DFT results

the complex of H with a Si dangling bond (three Si neighbors) in the vicinity of the Si(001)/Si2N2O interface (in the silicon, 1.0 Å away from interface 2) was studied in r2SCAN meta-GGA (remark: one site in one model; a lower structure may be missing; the same calculation in HSE06 missed its lab check), where its E_bind (EF at Si VBM, relative to interstitial H at 8.4 Å depth in Si, positive = bound) equals 1.99 eV, its binding energy relative to interstitial H at a depth of 8.4 Å in the Si (positive if bound) with the Fermi level at Si midgap equals 2.37 eV and its binding energy EB in the n-type limit (EF at the Si CBM, reference: H interstitial 8.4 Å into the Si, positive means bound) equals 2.34 eV.